Calculated properties

ilmenite silver antimonate [R-3] / DFT-r2SCAN / energy offset between the first and second valence bands: 0.00 eV
Rb2PbGeI6 [Fm-3m] / r2SCAN+rVV10 / energy offset between the first and second valence bands: 1.18 eV
Be2GeSiP4 [I-4] / DFT-r2SCAN / energy offset between the first and second valence bands: 0.00 eV
Rb3AgF4 [Pmn2_1] / DFT-r2SCAN / energy offset between the first and second valence bands: 0.00 eV
Tl4SmY3S8 [R-3m] / r2SCAN+rVV10 / energy offset between the first and second valence bands: 0.70 eV
NaAgHgCl4 [Imma] / r2SCAN+rVV10 / energy offset between the first and second valence bands: 0.00 eV
Cs4As2S5 [Cm] / r2SCAN+rVV10 / energy offset between the first and second valence bands: 0.16 eV
Mg3N2 [R-3c] / DFT-r2SCAN / energy offset between the first and second valence bands: 0.26 eV